Calculated properties

At the G0W0@r2SCAN level, Cs$_7$CaTe$_5$F$_{23}$ [P$\bar{1}$, triclinic] shows a calculated band gap by G0W0 of 4.84 eV.

At the PBEsol level, the (010) La$_2$NiZn$_2$ surface [Cmcm, orthorhombic] (no spin) shows a surface energy of 0.58 J/m2.

At the r2SCAN+rVV10 level, Na$_4$In$_2$Te$_3$ [R$\bar{3}$m, rhombohedral] shows a density of 4.14 g/cm³, an energy above competing phases of 63 meV/atom and a cohesive energy of 2.71 eV/atom.

According to r2SCAN+U, AgMnF6 [P-1] has a density of 4.53 g/cm³ and an energy above competing phases of -54 meV/atom.

At the r2SCAN+rVV10 level, CaGe$_3$ [R$\bar{3}$m, rhombohedral] shows a formation energy of -0.40 eV/atom.

At the r²SCAN level, LiHg$_{10}$Zn$_6$RuO$_{18}$ [P1, triclinic] shows a volume of 15.9 Å³/atom.

At the r²SCAN level, Ba$_2$TiS$_4$ [Pnma, orthorhombic] shows a magnetic moment of 0.00 μB/atom.

According to r2SCANh, Bi$_2$Ti$_5$Sn$_{17}$O$_{48}$ [C2, monoclinic] has a magnetic moment of 0.00 μB/atom.